First-principles data

[DFT-PBE] tetragonal PbTiO3 (P4mm), at 20 GPa: computed energy gap = 1.55 eV
[DFT-PBEsol] GaBP2 (R3m): computed energy gap = 0.30 eV